First-principles data

Calculations on the (110) surface of Hf3ZrCo2 (Pmc21) (3.8 Å film) with HISS yield an E$_{vac}$ − E$_F$ of 3.01 eV.
With TASK, we obtain for the (11-20) surface of Ca4Ag2InGa (R-3m) (13.0 Å film) an E$_{vac}$ − E$_F$ of 2.67 eV.
Calculations on a (1 0 0)-oriented surface of tetragonal CaPd$_2$In$_7$ (I4/mmm) (4.6-Å-thick slab) with HSE12 yield an E$_{vac}$ − E$_F$ of 3.88 eV.
With r2SCAN meta-GGA, we obtain for a Se-on-Te substitution (next to 3 Hf) in a sheet of Hf$_3$TiTe$_8$ (1 of 24 replaced) an E$_{vac}$ − E$_F$ of 4.88 eV.